harmonic transition-state theory on r²SCAN+rVV10//rev-vdW-DF2 gives the reaction Cu(iPr-amd)* → Cu* + iPr-amd* on Al-terminated θ-CuAl2(001) precovered with 5.5 C2H5 per nm² (1.83 nm² cell, iPr-amd: N,N'-diisopropylacetamidinate) (remark: the same calculation in rev-vdW-DF2 missed its lab check on clean surfaces' barriers; the surface itself rearranges; the layer rearranges into a higher form than its reference, and a lower one may exist; an adsorbed state may be short-lived; may be too fast, as any rise to the separated fragments isn't counted) a log₁₀ of the forward rate constant k_f (s⁻¹) at 200 °C of -0.1, a log₁₀ of the forward rate constant k_f (s⁻¹) at 300 °C of 2.2 and a log₁₀ of the forward rate constant k_f (s⁻¹) at 400 °C of 3.8. harmonic transition-state theory on optB88-vdW//rev-vdW-DF2 predicts that the reaction RuCp2* + O* → Ru(Cp)* + cyclo[CH(O)CHCHCHCH]* on Ru(10-15) precovered with 8.9 O per nm² (1.69 nm² cell) (remark: the same calculation in rev-vdW-DF2 missed its lab check on clean surfaces' barriers; the layer rearranges into a higher form than its reference, and a lower one may exist; an adsorbate's ring lies on the surface, and has nearly left its metal; the layer rearranges into a lower form than its reference; the layer has a lower arrangement that the search missed; the barrier may be far too high, as the path may not begin at the reactant's lowest pose; the search may have missed a lower arrangement of the layer; the barrier may be too low, as DFT didn't follow the whole path; a lower path may have been missed; only an estimate, as no saddle converged; may be too fast, as any rise to the separated fragments isn't counted) has a log10 of the site-normalized forward rate constant in s⁻¹ at unit coverages, 200 °C of -10.5, a log10 of the site-normalized forward rate constant in s⁻¹ at unit coverages, 300 °C of -6.3 and a log10 of the site-normalized forward rate constant in s⁻¹ at unit coverages, 400 °C of -3.4.